| Formula | System | Method | Remark | Result |
|---|---|---|---|---|
| MoS2 monolayer after addition of Cl at an areal density of 2.9 per square nanometre | recoil ejection of MoCl3 from the surface, center-of-mass impulse on MoCl3 along the outward normal, with its Mo atom 2.06 Å below the highest atom and 2 Mo-S bonds to the substrate, cell area 1.40 nm², T = 0 K | r2SCAN meta-GGA | not checked against measurements | energy cost of removing a neutral MoCl3 group with both fragment and surface held rigid 3.62 eV |
| rearranged form of bare monoclinic HfO2(001), then modified (O replaced by 2 Cl: 2.8 per nm²) | recoil ejection of Cl from the surface, kick along the outward normal to the Cl atom, which has 3 Cl-Hf bonds to the surface and lies 2.26 Å below the highest atom, 1.06 nm² cell at 0 K | r2SCAN+rVV10 on r2SCAN geometries | not checked against measurements | vertical dissociation energy for removing a neutral chlorine atom at fixed geometry 5.94 eV |
| Si0.5Ge0.5(100)-(2×1) with one H on each dimer atom, then O added at 0.8 per nm² | recoil ejection of SiH from the surface, kick along the outward normal to the group SiH as a whole, which has 1 Si-Si, 1 Si-Ge and 1 Si-O bonds to the surface and whose Si lies 1.38 Å below the highest atom, 1.22 nm² cell at 0 K | RPBE on r2SCAN geometries | not checked against measurements | energy cost of removing a neutral SiH group with both fragment and surface held rigid 7.12 eV |
| initially bare Al(100), then modified (added F: 0.8 per nm²) | recoil ejection of AlF from the surface, kick along the outward normal to the group AlF as a whole with ligands that it shared with its neighbours, which has 8 Al-Al and 1 F-Al bonds to the surface and whose Al lies 1.16 Å below the highest atom, 1.27 nm² cell at 0 K | RPBE on r2SCAN geometries | the same calculation in r2SCAN missed its lab check on differences between elements' cohesive energies | energy cost of removing a neutral AlF group with both fragment and surface held rigid 1.93 eV |